DFT results

| Compound | Symmetry | Case | Functional | Remark | Result |
|---|---|---|---|---|---|
| Sc2Zr2Ag | I4/mmm | - | GGA-PBEsol | - | volume per atom 21.2 Å³/atom |
| SnGeSi | P-3m1 | - | WC+SOC | - | N(E) within ~0.2 eV of E_F 0.048 states/eV per atom |
| LaZrNi2Ge2 | P-3m1 | - | HSEsol+SOC | - | volume per atom 17.8 Å³/atom |
| Sr2Ag3In | Cm | under an applied pressure of 3 GPa | PET-MAD-S 1.6 (machine-learned potential) | without LO-TO splitting | highest optical phonon frequency at Γ 156 cm⁻¹ |